Crystal & Space group & Method & Share of the equilibrium shape on {0001} [%] \\
\hline
S4Ta3 & P6_3/m, #176 & DFT-r2SCAN & 0.0 \\
As2O6Pb & P-31m, #162 & DFT-r2SCAN & 15.8 \\
GaMg15 & P-6m2, #187 & DFT-r2SCAN & 22.1 \\
Cu5Al & P-62m & DFT-r2SCAN & 20.1 \\
Ca5Ir3O12 & P-62m, #189 & DFT-r2SCAN & 0.0 \\
CaMg5 & P-62m, #189 & DFT-r2SCAN & 13.4 \\